Calculated properties

Sr2Mg2SiSn [P21/m], on the lattice of Sr2Mg2SiGe
functional: r²SCAN
DOS near E_F (about ±0.4 eV): 0.117 states/eV per atom

Al5Sb3As2 [C2]
functional: HSE
calculated smallest valence-to-conduction band gap at the same k-point: 2.175 eV
directionally averaged hole effective mass (harmonic mean): 0.270 m_e

InGa6As3Sb4 [R3m], on the lattice of InGa6P3Sb4
functional: N12
calculated energy gap: 0.0 eV

Hg4ZnTe5 [R-3m]
functional: GGA-PBEsol
cell volume per atom: 26 Å3/atom